Ni6FePt (Fm-3m), (1,1) superlattice; SCAN (remark: doubtful: it includes the strain energy of another functional's geometry); formation energy per atom: -0.1 eV per atom
BeSiCS, free-standing 2D crystal; PBE+D3(BJ) (remark: doubtful); electron affinity χ: 4.5 eV
ordered Ta1.5Nb1.5Sb (R32), (1,1) superlattice; PET-OMat-S (machine-learned potential); volume per atom: 19 A^3/atom
Pb4GeCSn2 (P-4m2), (1,1) superlattice; PBEsol; density of electronic states g(E) within roughly 0.4 eV on either side of the Fermi level: 0.378 states/eV per atom
Al2AsP (R3m), 1 + 1 superlattice; GFN1-xTB (tight binding); volume per atom: 21 A^3/atom
Ba2F2IBr (P4mm), (1,1) superlattice; PBEsol; electron effective mass m*: 0.48 m_0
ordered InP0.5Sb0.5 (P-4m2); PET-MAD-S 1.6+D3(BJ) (machine-learned potential); single-crystal elastic constant C44: 32.04 GPa; frequency of the highest optical mode at Γ in the computed cell: 286.6 1/cm; Voigt-Reuss-Hill Poisson ratio ν_VRH: 0.307; Vickers hardness predicted by an empirical model: 3.642 GPa; longitudinal sound velocity vl (polycrystalline): 4.017 km/s; S-wave velocity of the polycrystalline material: 2.120 km/s
ZrTiSi2N4O2 (P1), (2,2) superlattice; PBE; formation energy per atom: -1.7 eV per atom
YBiSc2O6 (P-3m1), (1,1) superlattice; MACE-MPA-0 (machine-learned potential); Debye temperature from elastic constants: 432.6 K
RbKNb2O6 (P4mm), 1 + 1 superlattice; MACE-MPA-0 (machine-learned potential); formation energy per atom: -2.6 eV per atom
Na6BiP (P-6m2), 1 + 1 superlattice; r2SCAN+D3(BJ); orientationally averaged effective hole mass (harmonic average): 0.202 m_0
NbMoS4 (Cm); r2SCAN+D3(BJ); lattice parameter a: 12.14 angstrom; cell length b: 3.260 angstrom; lattice constant c: 5.656 angstrom; mass density: 4.763 g cm⁻³; mean nearest-neighbour distance: 2.418 angstrom; conventional unit cell angle β: 99.01 degrees
MoWGe2Si2 (Amm2), 1 + 1 superlattice; MACE-MPA-0 (machine-learned potential); formation energy per atom: -0.2 eV per atom
VSnSe2S2 (Pm), (1,1) superlattice; LDA; magnetic moment: 0.1 Bohr magnetons per atom
TaNbCN (Pmm2), 4 + 4 superlattice; PBE; mean Ta–neighbor distance (6 nearest neighbors): 2.250 angstrom
CdSiSeTe2, sheet, two layers, turned 180°, Te over Te; PBEsol (remark: doubtful); density of electronic states g(E) within roughly 0.2 eV on either side of the Fermi level: 0.369 states/eV per atom